Computed values

When orthorhombic TaIr₅ (Cmmm) (+0.75% biaxial strain parallel to (001)) is calculated with mBEEF, the volume is 14.2 Å^3/atom.